Computed values

[dielectric-dependent PBE0] amorphous Y2O3 on GaN (remark: a learned potential made the glass): calculated E_g,ins = 5.461 eV
[r2SCAN+rVV10] P6/mmm BaAg5(11-21) on F-43m BeSe(110) (remark: this method failed a lab check: work of separation): ideal work of separation = 0.65 J/m2
[r2SCAN+rVV10 with HSE06 band edges] Ni3Sn4(100) [C2/m]/AgTcO4(101) [I4_1/a] contact (remark: this method failed a lab check: a barrier's change between two metals on one substrate): barrier height Φ_Bn = 0.29 eV, barrier height Φ_Bp = 2.23 eV
[r2SCAN with HSE06 band edges] Pd3B/AlGaN2(10-10) (remark: this method failed its lab check): barrier height Φ_Bn = 2.19 eV, barrier height Φ_Bp = 1.99 eV
[r2SCAN+rVV10 with HSE06 band edges] Ba2OTe(001) [P4/nmm]/HfO2(001) [Pbca] heterostructure: valence band step from HfO2 to Ba2OTe = 3.94 eV, conduction band step from HfO2 to Ba2OTe = 0.35 eV
[r2SCAN+rVV10] Sn(100) on Ga2O3(010) (β-gallia structure) (remark: this method failed a lab check: a work of adhesion's change between two substrates): ideal work of separation = 1.18 J/m2, work of adhesion (limited to the metal's work of cohesion) = 1.18 J/m2, equilibrium contact angle = 10 °
[dielectric-dependent PBE0] a-Zr0.8Ba0.2O1.1N0.47/GaN interface (remark: a learned potential made the glass): calculated E_g,ins = 4.104 eV
[r2SCAN meta-GGA] crystalline Mo3AlC4/a-ZrO2 gate stack, with 4.5 O/nm² at the interface (remark: a learned potential made the glass; this method failed its lab check): effective work function = 4.113 eV
[r2SCAN meta-GGA] largely disordered RuSc/a-ZrO2 gate stack, with 2 O/nm² at the interface (remark: a learned potential made the glass): metal work function after separation from the dielectric = 3.424 eV, unrelaxed work of adhesion = 4.970 J/m2
[a dielectric-dependent hybrid + spin-orbit coupling] junction between LaAlO3 and NaTaO3, pseudomorphic on NaTaO3(001) (remark: this method failed a lab check: barrier for electrons): conduction band step from LaAlO3 to NaTaO3 = -1.320 eV
[r2SCAN meta-GGA] TiN/GaN(10-10): specific interfacial energy = 1.83 J/m2
[r2SCAN+rVV10] P63/mmc Ti2InN(0001) on Pm-3m LaB6(111): ideal work of separation = 4.13 J/m2, shortest nearest-neighbor distance across the interface = 2.39 Å, contact potential difference (CPD) = 0.97 eV
[HSE06 + spin-orbit coupling] junction between Al0.375Ga0.625As0.6875Sb0.3125 and GaAs1−xSbx (x = 0.5625), pseudomorphic on InP(001): conduction band step from Al0.375Ga0.625As0.6875Sb0.3125 to GaAs0.4375Sb0.5625 = -0.182 eV, valence band step from GaAs0.4375Sb0.5625 to Al0.375Ga0.625As0.6875Sb0.3125 = -0.293 eV, calculated band gap E_g of Al0.375Ga0.625As0.6875Sb0.3125 = 1.167 eV, calculated band gap E_g of GaAs0.4375Sb0.5625 = 0.693 eV
[r2SCAN+rVV10] Cmcm YSi(111) on Pm-3m Fe4N(110): ideal work of separation = 3.04 J/m2, shortest nearest-neighbor distance across the interface = 2.33 Å, contact potential difference (CPD) = -0.08 eV
[HSE06 + spin-orbit coupling] junction between ZnSe1−xTex (x = 0.3125) and Ge1−xSnx (x = 0.125), pseudomorphic on AlAs0.8125Sb0.1875(110) (remark: this method failed a lab check: barrier for electrons): conduction band step from ZnSe0.6875Te0.3125 to Ge0.875Sn0.125 = -0.375 eV
[r2SCAN with HSE06 band edges] ErPt3/4H-SiC(000-1) (remark: this method failed its lab check; 4f levels left out): barrier height Φ_Bn = 1.16 eV, barrier height Φ_Bp = 1.97 eV